Computed values

one Sb atom on free-standing pristine monolayer 1T-SnS2 (at the transition state for passing through) was studied in r2SCAN+rVV10, where its shortest Sb-S distance equals 2.71 Å.